Calculations on an In atom (bonded to 5 O; to 6 O without the defect; 3.62 Å from the defect) at interstitial H (charge -1; as a hydroxyl; nearest metals Zn at 2.3 Å, In at 2.4 Å, Zn at 2.4 Å, Zn at 2.5 Å and Zn at 2.8 Å) in a-InGaZnO4 with HSE06 on r2SCAN geometries (remark: such values missed their lab check, which had only other elements; a learned potential made the glass; it may ionize in a larger cell; metals trap two of the electrons, and in HSE06 such forms are almost never as stable as charge +1; includes a lasting rearrangement of the glass) yield a quadrupole coupling C_Q of ¹¹⁵In of -201 MHz.
Calculations on adsorbed IrO3 on Ir(111) with detailed balance with unit sticking on optB88-vdW//rev-vdW-DF2 (remark: the same calculation in rev-vdW-DF2 missed its lab check on binding energies) yield a log10 of the desorption rate constant in s⁻¹ (200 °C) of -14.6, a log10 of the desorption rate constant in s⁻¹ (300 °C) of -9.0 and a log10 of the desorption rate constant in s⁻¹ (400 °C) of -5.0.
Calculations on HfF4 on clean Cu2O(111) (coverage 0.81 per nm², intact) with r2SCAN+rVV10 (remark: distant slab atoms move, so it may depend on the cell's size; the surface is metastable, as it has a lower form) yield a shortest bond from adsorbate Hf to surface O of 2.06 Å, a shortest bond from adsorbate F to surface Cu of 1.91 Å and a largest change in Hf-F bond length on adsorption of 0.154 Å.
Calculations on the reaction Mo(CO)6 → Mo(CO)5* + CO on SiOCH model surface of methylated a-SiO2 (2.8 Si-CH3/nm², 1.4 OH/nm²) (1.45 nm² cell) with optB88-vdW//r2SCAN+rVV10 (remark: not checked against measurements; one patch of a glass that a learned potential made; the slab may have a lower form) yield a reaction energy (from the separated reactants to the adsorbed products) of 0.29 eV, a reaction energy (from the separated reactants to the separated products) of 0.50 eV and a desorption energy of the gaseous product of 0.22 eV.